DFT results

Calculations on the Sn_n cluster (n = 2) adsorbed on a 1T-phase PtSe2 monolayer (unreacted with the surface) with HSE06+D3(BJ)//r2SCAN+rVV10 (remark: the same calculation in r2SCAN+rVV10 missed its lab check; the program warned about an electronic state) yield an energy of the heaped or upright form relative to the flat-lying form of 1.04 eV. With detailed balance with unit sticking on rev-vdW-DF2, we obtain for the acetylacetonate species Rh(C2H4)2(acac) adsorbed on the (100) face of rhodium (acac: acetylacetonate) (remark: this method missed its lab check on binding energies) a log₁₀ of the desorption rate coefficient in s⁻¹ at 200 °C of -12.9, a log₁₀ of the desorption rate coefficient in s⁻¹ at 300 °C of -7.2 and a log₁₀ of the desorption rate coefficient in s⁻¹ at 400 °C of -3.2.